Computed values

CaAgSi2 [Cmcm] was studied in r2SCAN meta-GGA, where its modulus of rigidity equals 48 GPa and its Young's modulus of elasticity equals 119 GPa. Within r2SCAN meta-GGA, La4PS3 [No. 139] is found to have a modulus of rigidity of 46 GPa and a Young's modulus of elasticity of 116 GPa.